DFT results

Crystal & Symmetry & Theory & Energy of formation [eV/atom] \\
\hline
Sr8Cr3RuO16 & #97 & r2SCAN+U & -2.74 \\
Bi2CdNpO8 & Cmmm & r2SCAN & -1.73 \\
Ba2P3 & #14 & r2SCAN+rVV10 & -1.10 \\
C28H24O4 & P-1 & r2SCAN+rVV10 & -0.12 \\
Mg5Zr & #12 & r2SCAN & 0.03 \\
ScV4Si3 & #38 & r2SCAN & -0.61 \\
Cs4SrSn3Se9 & #146 & r2SCAN+rVV10 & -1.16 \\
Rb2Tl3InBr6 & #12 & r2SCAN+rVV10 & -1.23 \\
Gd2ZnFeO6 & #148 & r2SCAN+U & -2.64 \\
NaIn2VCl6 & #58 & r2SCAN+U+rVV10 & -1.39 \\
half-Heusler HfPdSn & #216 & r2SCAN & -0.77 \\
AgPb5Br12 & #12 & r2SCAN+rVV10 & -0.88 \\
Ra2P2S6 & #14 & r2SCAN+rVV10 & -1.37 \\
Y2Zn6Ge3 & #189 & r2SCAN & -0.44 \\
K3Ta2AsS11 & #9 & r2SCAN & -0.98 \\
Y2RhZn & #11 & r2SCAN & -0.64 \\
YPdPtAl & #186 & r2SCAN & -1.14 \\
Ti6CuAl5 & #65 & r2SCAN & -0.40 \\
RbBiMnCl6 & #163 & r2SCAN+U+rVV10 & -1.57 \\
ZrCu2Zn & #194 & r2SCAN & -0.24 \\
BaAs2P & #12 & r2SCAN+rVV10 & -0.80 \\
NaTl2Rh3O8 & #160 & r2SCAN & -0.99 \\
Mg5RhAg & #123 & r2SCAN & -0.20 \\
FeHf8Te6 & #59 & r2SCAN & -0.67 \\
RbLiThTe3 & #63 & r2SCAN+rVV10 & -1.41 \\
MgAg14In & #38 & r2SCAN & -0.03 \\
ordered Cs0.5Rb0.5CaP & #99 & r2SCAN+rVV10 & -0.99 \\
K2SrMgBi2 & #26 & r2SCAN+rVV10 & -0.75 \\
ZrPTe & #129 & r2SCAN+rVV10 & -1.09 \\
HfMn6GaSn5 & #187 & r2SCAN & -0.12 \\
Na4CaFe4(PO4)6 & #5 & r2SCAN+U & -2.43 \\
Pd2Au2Zn3 & #12 & r2SCAN & -0.37 \\